DFT results

tetragonal CoSi₄ [I4/mmm, No. 139], point defect Zn_{Co}, 1 of 5 replaced
functional: DFT-r2SCAN
density of electronic states g(E) within roughly 0.4 eV on either side of the Fermi level: 0.335 states/eV per atom

hexagonal Ti₅Ge₃ [P6₃/mcm, No. 193], point defect Al_{Ge}, 1 of 12 replaced
functional: DFT-r2SCAN
density of electronic states g(E) within roughly 0.4 eV on either side of the Fermi level: 0.666 states/eV per atom

hexagonal Ta₄Cr₃ [P6/mmm, No. 191]
functional: DFT (LDA)
density of electronic states g(E) within roughly 0.4 eV on either side of the Fermi level: 0.879 states/eV per atom

cubic Ca₂BiO₄ [Fd3̄m, No. 227], point defect v_{O}×, supercell of 56 atoms
functional: HSEsol
density of electronic states g(E) within roughly 0.4 eV on either side of the Fermi level: 0.262 states/eV per atom

Ti2N [P-3m1], neutral Ti vacancy, 27-atom cell
functional: DFT-HSE06
density of electronic states g(E) within roughly 0.4 eV on either side of the Fermi level: 0.514 states/eV per atom

orthorhombic PtAuAg₂ [Pmm2, No. 25], point defect Ni_{Ag} (next to 6 Ag, 4 Au and 2 Pt), 1 of 16 replaced
functional: DFT-PBEsol
density of electronic states g(E) within roughly 0.4 eV on either side of the Fermi level: 0.504 states/eV per atom

triclinic ZrTaO₄ [P1̄, No. 2], substitutional vanadium impurity at the zirconium site, 1 of 6 replaced
functional: DFT-PBEsol
density of electronic states g(E) within roughly 0.4 eV on either side of the Fermi level: 0.408 states/eV per atom
spin polarization near the Fermi level: 1.02 %
maximum local spin moment: 1.915 μB

tetragonal CrRh₂Sn [P4/mmm, No. 123], point defect Ni_{Cr}, 1 of 8 replaced
functional: DFT-r2SCAN
remark: doubtful
density of electronic states g(E) within roughly 0.4 eV on either side of the Fermi level: 0.580 states/eV per atom
spin polarization near the Fermi level: 55.15 %
net magnetic moment of the simulation cell (spin only): 24.03 μB
maximum local spin moment: 3.503 μB